Compound  Space group  Case  Theory  Remark  Result
Br1 Cl1 Zr1  -  neutral bromine on the chlorine site in a sheet, supercell size: 36 atoms  r2SCAN  doubtful  IP 4.17 eV
UPd5Al2  Fmmm  -  HISS  -  highest spin magnetic moment among all atomic sites 1.917 Bohr magnetons
Cd3 Ga2 Ge1 O8  Cm  neutral cadmium vacancy defect (site 3 of 3), supercell size: 28 atoms  r2SCAN  -  total magnetic moment per cell 2 Bohr magnetons; highest spin magnetic moment among all atomic sites 0.602 Bohr magnetons
Ir1 La1 Sn3 (100) surface  I4mm  thickness t = 7.1 Å  HSE06  doubtful  work function 4.18 eV
SrBi2ZrO6  R3  -  r2SCAN  -  ΔEf -2.39 eV per atom
Ba2In2O5  Pmm2  neutral Ba vacancy, 36-atom cell  PBEsol  doubtful: the moment doesn't fit the electron count, so bands are partly filled on this k-mesh  total magnetic moment per cell 1.556 Bohr magnetons; highest spin magnetic moment among all atomic sites 0.156 Bohr magnetons
SrMgZn  P-6m2  Cd substituting for Zn, 1 in 12  r2SCAN+D3(BJ)  -  substitutional energy -0.28 eV
Fe1 Lu1 N1 O1 (110) surface  P4/mmm  thickness t = 6.9 Å  PBEsol  -  surface energy per unit area 0.94 J/m^2
L21 HfCu2Al  -  zinc replacing copper, 1 of 16 replaced  SOGGA  -  density of states within about 0.4 eV of the Fermi energy 0.307 states/eV per atom
YNiZn3  P21/m  -  r2SCAN  -  volume 16.7 Å3/atom
Al2 Ga1 Hf1  I4/mmm  -  HSE12s  -  density of states within about 0.4 eV of the Fermi energy 0.252 states/eV per atom
TaWSe4  Pmma  sheet, 1 layer  MS-B86bl  -  density of states within about 0.2 eV of the Fermi energy 0.486 states/eV per atom
As2 Ca1 Pd1 (001) surface  Cmcm  thickness t = 6.9 Å  HSE06  -  density of states within about 0.2 eV of the Fermi energy 0.394 states/eV per atom
Zr7TiCo4  Imma  far pair  rev-vdW-DF2  doubtful: it includes the strain energy of another functional's geometry  defect pairing energy (negative when pairing is favourable) 0.076 eV
S3 Se1 Te5 Y6  Cm  -  rev-vdW-DF2  doubtful  electron effective mass 0.56 m₀
Cl1 O1 Sc1  Pmmn  2D sheet, 1-layer-thick film  HISS  -  CBM depth below vacuum 3.04 eV
Pd1 Sc6 Si2  P31m  neutral silicon vacancy defect, supercell size: 27 atoms  PBEsol  -  density of states within about 0.4 eV of the Fermi energy 1.305 states/eV per atom
Ni5 Si3  P63/mcm  neutral nickel vacancy defect (5-fold site), supercell size: 32 atoms  HISS  doubtful: the average over energy may be far from the value at the Fermi level itself, and can even change the other way  density of states within about 0.4 eV of the Fermi energy 0.234 states/eV per atom
Y5AgCu2  I4/mcm  neutral Y vacancy (12-fold site), 32-atom cell, from the pure elements  HSE06  doubtful: it includes the strain energy of another functional's geometry  defect formation enthalpy ΔHf 1.72 eV
N3 Sc2 Y1 (100) surface  P21/m  thickness t = 16.9 Å  r2SCAN  -  CBM depth below vacuum 2.59 eV
Co1 Ir1 Sc1 Sn1  F-43m  -  HSE06  doubtful: it includes the strain energy of another functional's geometry  ΔEf -0.80 eV per atom
Al2 In3 P1 Sb4 (11-20) surface  R3m  thickness t = 8.8 Å  PBEsol  -  IP 4.86 eV
ordered Sc4Se2.5S0.5  Immm  -  MACE-MPA-0 (machine-learned potential)  -  Hill-averaged shear modulus GH 35.30 GPa; Young's modulus (Voigt–Reuss–Hill average) 89.94 GPa; highest Γ-point phonon frequency of the simulation cell 328.0 cm⁻¹; ΔH_mix relative to Sc4S3 (Cmmm) and Sc4Se3 (Cmmm) 11.45 meV/atom; Poisson's ratio (Voigt–Reuss–Hill average) 0.274; longitudinal acoustic velocity (polycrystalline average) 5.109 km/s
MgP2  Pna21  -  MACE-MPA-0 (machine-learned potential)  -  volume 22.9 Å3/atom